Computed values

At the r2SCAN level, a neutral germanium-on-tellurium antisite defect (Ge_Te) (site 2 of 2) in Sc₈Ge₃BiTe₄ [#166] (32-atom cell, from the pure elements) shows a defect formation energy of 2.0 eV. According to LDA, a neutral nitrogen-on-carbon antisite defect (N_C) in MnC₂N₂S₂ [#2] (28-atom cell, from the pure elements) (remark: doubtful: it includes the strain energy of another functional's geometry) has a defect formation energy of -0.8 eV. At the r2SCAN+SOC level, a neutral tantalum-on-tungsten antisite defect (Ta_W) in Ta₂WMo₂ [#42] (35-atom cell, from the pure elements) (remark: doubtful: it includes the strain energy of another functional's geometry) shows a defect formation energy of -0.2 eV. According to HSE06, a neutral Zr interstitial in SnZrO3 [R-3] (40-atom cell, from the pure elements) (remark: doubtful: it includes the strain energy of another functional's geometry) has a defect formation energy of -1.3 eV. According to PBEsol, a neutral magnesium-on-silver antisite defect (Mg_Ag) (8-fold site) in Mg₄Au₂Ag₃ [#164] (36-atom cell, from the pure elements) has a defect formation energy of 0.3 eV. According to r2SCAN-L, a neutral vacant silver site (Va_Ag) (site 3 of 4) in Ag₇Al [#123] (32-atom cell, Ag-rich) (remark: doubtful: it includes the strain energy of another functional's geometry) has a defect formation energy of 0.7 eV. At the MACE-MPA-0 (machine-learned potential) level, a neutral boron interstitial defect (Bᵢ) in Ta₂NbMoCo₈ [#156] (36-atom cell, from the pure elements) shows a defect formation energy of 0.6 eV. At the PBEsol level, a neutral titanium-on-molybdenum antisite defect (Ti_Mo) in ZrTiMoCu [#216] (32-atom cell, from the pure elements) shows a defect formation energy of 0.4 eV. At the HSE06 level, a neutral vacant zinc site (Va_Zn) in PbHgZn₂Te₄ [#25] (32-atom cell, from the pure elements) (remark: doubtful: it includes the strain energy of another functional's geometry) shows a defect formation energy of 1.9 eV. At the r2SCAN+SOC level, a neutral Mg-on-Pd antisite (site 1 of 4) in Mg2Pd9Au [P4/mmm] (24-atom cell, from the pure elements) shows a defect formation energy of -1.6 eV. According to PBEsol, a neutral vacant oxygen site (Va_O) in Ra₂IrNiO₆ [#225] (30-atom cell, from the pure elements) has a defect formation energy of 2.4 eV. According to vdW-DF-C09, a neutral vacant molybdenum site (Va_Mo) in MoNi₃ [#194] (24-atom cell, Ni-rich) (remark: doubtful: it includes the strain energy of another functional's geometry) has a defect formation energy of 1.4 eV. According to LDA, a neutral Cd vacancy (site 1 of 7) in Cd7HgSe7Te [Cm] (32-atom cell, from the pure elements) (remark: doubtful: it includes the strain energy of another functional's geometry) has a defect formation energy of 3.1 eV. According to LDA, a neutral Se interstitial in Na2CdSiSe4 [I-42m] (32-atom cell, from the pure elements) (remark: doubtful: it includes the strain energy of another functional's geometry) has a defect formation energy of 0.8 eV. At the HSE06 level, the neutral aluminum self-interstitial (Alᵢ) in zinc aluminum selenide (ZnAl₂Se₄) [#111] (56-atom cell, from the pure elements) (remark: doubtful: it includes the strain energy of another functional's geometry) shows a defect formation energy of 3.5 eV. According to r2SCAN, a neutral vacant cesium site (Va_Cs) in cesium hexabromouranate(IV) (Cs₂UBr₆) [#225] (36-atom cell, from the pure elements) (remark: doubtful: it includes the strain energy of another functional's geometry) has a defect formation energy of 3.0 eV.